First-principles data

Crystal  Symmetry  Case  Theory  Distance from the Cr atom to its nearest neighbour, Al (charge +2) [Å]  Distance from the Cr atom to its nearest neighbour, As (charge +1) [Å]
cubic Al₈SbAs₇  F4̄3m  chromium interstitial, ordered alloy  HSE06  2.69  2.55